Calculated properties

- Fr4CrTe4 [I-42m]: r2SCAN+rVV10 energy above the ground-state hull 63 meV/atom, theoretical density 5.43 g/cm³, SOC-corrected formation energy -0.903 eV/atom
- Cu2TiZr3 [P4/mmm, tetragonal]: r2SCAN meta-GGA hyperbolic bandwidth 0.00 eV, average interband ε₂ between 800 and 2500 nm 46
- C10H15ClCuN2O2S [P-1, triclinic]: HSE06 hybrid DFT largest unsigned sphere-projected magnetic moment among copper sites 0.65 Bohr magnetons
- Co3Lu [R-3m, rhombohedral]: r2SCAN meta-GGA magnetization 0.88 T, spin polarisation at the Fermi level -63 %
- Au6NiMg [P4/mmm, tetragonal]: r2SCAN meta-GGA Ni 3d contribution to N(EF) in states per eV per Ni atom 0.97, Au 5d contribution to N(EF) in states per eV per Au atom 0.086
- Zr4PS5 [C2/m]: r2SCAN meta-GGA Zr 4d contribution to N(EF) in states per eV per Zr atom 0.71, P 3p contribution to N(EF) in states per eV per P atom 0.047, S 3p contribution to N(EF) in states per eV per S atom 0.15
- HfBiGe2O8 [I-4m2, tetragonal]: r2SCAN meta-GGA Re εr at 633 nm wavelength 4.5, ε2 at 633 nm 1.2
- C7H14AgF3O3S4Si [P2_1, monoclinic]: r2SCAN+rVV10 computed minimum vertical gap between the valence and conduction bands 3.69 eV
- NiMgCuF6 [P4_2nm, tetragonal]: r2SCAN+U total magnetic moment per atom 0.00 μB per atom
- Ir2Ca2Ge2B [C2/m, monoclinic]: r2SCAN meta-GGA EFG Vzz (Ca) 0.79 ×10²¹ V/m², EFG asymmetry (Ca) 0.57, magnitude of CQ(Ca) 0.784 MHz, highest nuclear quadrupole resonance frequency of calcium 0.162 MHz, EFG Vzz (Ge) 9.68 ×10²¹ V/m², EFG asymmetry (Ge) 0.73
- LuLiOSe [P4/nmm, tetragonal]: r2SCAN meta-GGA energy above the ground-state hull 53 meV/atom, cohesive energy Ec 5.40 eV/atom, theoretical density 7.09 g/cm³
- Pt6PdMo [P4/mmm, tetragonal]: r2SCAN meta-GGA Mo 4d contribution to N(EF) in states per eV per Mo atom 1.06, Pd 4d contribution to N(EF) in states per eV per Pd atom 0.70, Pt 5d contribution to N(EF) in states per eV per Pt atom 0.80